[rev-vdW-DF2//r²SCAN+rVV10] hydroxylated α-cristobalite SiO2(101) (single silanols, 4.9 OH/nm²), reaction O-Si(OMe)3* + H2O → O-Si(OH)(OMe)2* + MeOH (co-reactant's ligand exchange; following O-H* + Si(OMe)4 → O-Si(OMe)3* + MeOH; the grafted Si is bonded to one O of the surface), 1.63 nm² surface cell (remark: not checked against measurements): adsorption energy before reaction (negative if bound) = -0.71 eV, reaction energy (from the separated reactants to the separated products) = 0.22 eV, reaction energy (from the separated reactants to the separated products, at the best site found) = 0.04 eV, reaction energy (from the separated reactants to the adsorbed products, before desorption) = -0.41 eV, desorption energy of the gaseous product = 0.63 eV
[RPBE//r²SCAN+rVV10] Ge(100)-p(2×2) with tilted dimers and no adsorbates, reaction SiH2Cl2 → SiH2Cl* + Cl* (dissociative adsorption), surface cell area 1.28 nm² (remark: not checked against measurements): adsorption energy before reaction (negative if bound) = 0.18 eV, reaction energy (from the separated reactants to the product) = -0.56 eV, reaction energy (from the separated reactants to the product, at the best site found) = -0.66 eV